Calculations on ordered Si₀.₅Ge₀.₅C [P31m, trigonal] with revPBE (remark: doubtful: it includes the strain energy of another functional's geometry) yield a formation energy referenced to the P-6m2 phases of GeC and SiC of -3.455 meV per atom.